Calculated properties

compound, method, remark, segregation energy from the same defect in bulk NiSi (negative if bound) [eV]
diffusion of the pair of substitutional C and a vacancy on Si sites along the (101) twin boundary in MnP-type NiSi, RPBE, not checked against measurements, -0.22